We ran DFT-r2SCAN on MgMn$_2$N$_2$ (space group P4$_2$/nmc) and found that its magnetic moment per atom is 0.00 μB/atom.
We ran DFT-r2SCAN on GeS2 (space group I-42d) and found that its magnetic moment per atom is 0.00 μB/atom.
We ran r²SCAN+U on La$_2$ZnFeO$_6$ (space group P2$_1$/c) and found that its magnetic moment per atom is 0.40 μB/atom.
We ran DFT-HSE06 on Na$_3$TaS$_4$ (space group P$\bar{4}$3m) and found that its magnetic moment per atom is 0.00 μB/atom.
We ran DFT-r2SCAN on TiNiBC (space group P4/nmm) and found that its magnetic moment per atom is 0.00 μB/atom.
When Lu$_3$NCl$_6$ (space group C2/m) is calculated with r²SCAN+rVV10, the magnetic moment per atom is 0.00 μB/atom.
We ran DFT-r2SCAN on NaAlVO$_4$ (space group Cmc2$_1$) and found that its magnetic moment per atom is 0.00 μB/atom.
When MgMnS2 (space group Pnnm) is calculated with r²SCAN+rVV10, the magnetic moment per atom is 0.00 μB/atom.
When ordered Ba$_{0.5}$Ca$_{0.5}$ClF (space group P4mm) is calculated with r²SCAN+rVV10, the magnetic moment per atom is 0.00 μB/atom.
We ran r²SCAN+rVV10 on NbBr$_3$F$_2$ (space group I$\bar{4}$) and found that its magnetic moment per atom is 0.00 μB/atom.
When Be$_2$ScF$_7$ (space group C2) is calculated with DFT-r2SCAN, the magnetic moment per atom is 0.00 μB/atom.
We ran r²SCAN+rVV10 on NaLuSi$_2$O$_4$(OH)$_4$ (space group P2$_1$) and found that its magnetic moment per atom is 0.00 μB/atom.
When Sr3BrCl5 (space group P3m1) is calculated with DFT-HSE06, the magnetic moment per atom is 0.00 μB/atom.
When ordered Cs$_{0.75}$Rb$_{0.25}$Sn (space group P2$_1$/m) is calculated with DFT-r2SCAN, the magnetic moment per atom is 0.00 μB/atom.
When Cs$_3$CuO$_3$ (space group C2/m) is calculated with DFT-r2SCAN, the magnetic moment per atom is 0.00 μB/atom.
When BaCdSi$_4$S$_{10}$ (space group I$\bar{4}$) is calculated with r²SCAN+rVV10, the magnetic moment per atom is 0.00 μB/atom.
We ran DFT-PBE on V$_3$CrSiB$_4$ (space group Pmmn) and found that its magnetic moment per atom is 0.00 μB/atom.
When CuBr$_2$ (space group C2/m) is calculated with r²SCAN+D4, the magnetic moment per atom is 0.00 μB/atom.
We ran r²SCAN+rVV10 on Li$_6$PdBr$_8$ (space group Fm$\bar{3}$m) and found that its magnetic moment per atom is 0.00 μB/atom.
When LaMnNi$_4$ (space group F$\bar{4}$3m) is calculated with DFT-r2SCAN, the magnetic moment per atom is 0.96 μB/atom.
We ran r²SCAN+rVV10 on Au$_2$TcI$_6$ (space group R$\bar{3}$) and found that its magnetic moment per atom is 0.00 μB/atom.
When Ir$_2$Zn$_3$Sn (space group Cmcm) is calculated with DFT-r2SCAN, the magnetic moment per atom is 0.00 μB/atom.
We ran DFT-PBE on BaNiO3-type BaZrSe$_3$ and found that its magnetic moment per atom is 0.00 μB/atom.
We ran DFT-r2SCAN on Ta$_2$NiB$_6$ (space group P6mm) and found that its magnetic moment per atom is 0.00 μB/atom.
We ran DFT-r2SCAN on KCu$_4$S$_3$ (space group P6$_3$/mmc) and found that its magnetic moment per atom is 0.00 μB/atom.
We ran r²SCAN+rVV10 on ScAcS$_3$ (space group Pnma) and found that its magnetic moment per atom is 0.00 μB/atom.
We ran DFT-PBE on InAu6Dy (space group Pmmn, No. 59) (remark: 4f moments left out) and found that its magnetic moment per atom is 0.00 μB/atom.
We ran DFT-r2SCAN on HfTiIr2Sn2 (space group P-6) and found that its magnetic moment per atom is 0.00 μB/atom.
We ran r²SCAN+rVV10 on Li2ReI6 (space group R32) and found that its magnetic moment per atom is 0.00 μB/atom.
When FeSb$_3$ skutterudite is calculated with DFT-r2SCAN, the magnetic moment per atom is 0.00 μB/atom.
When B2 ZrPd (space group Pm$\bar{3}$m) is calculated with DFT-PBE, the magnetic moment per atom is 0.00 μB/atom.
When Cr$_2$VTe$_4$ (space group C2/m) is calculated with DFT-PBE, the magnetic moment per atom is 0.46 μB/atom.